Simulation summary

Interstitial O in β-Si3N4 (P63/m) (charge -2) was studied in GGA-PBEsol, where its distance from O to Si (the 2 nearest Si) equals 1.77 Å, its stretching force constant between O and Si (the 2 nearest Si) equals 8.2 eV/Å², its distance from O to N (the nearest N) equals 2.28 Å, its stretching force constant between O and N (the nearest N) equals 10.2 eV/Å², its distance from O to N (the 2nd nearest N) equals 2.42 Å and its stretching force constant between O and N (the 2nd nearest N) equals 6.5 eV/Å². Within GGA-PBEsol, O at an interstitial site in zinc-blende Ge0.5Si0.5 (modeled as ordered, uncharged defect) (remark: from a small supercell, whose images affect the defect strongly) is found to have a distance from O to Si (the nearest Si) of 1.63 Å, a distance from O to Ge (the nearest Ge) of 1.82 Å, a distance from O to Ge (the 2nd nearest Ge) of 2.82 Å, a distance from O to Si (the 2nd nearest Si) of 3.02 Å and a distance from O to Si (the 3rd nearest Si) of 3.04 Å.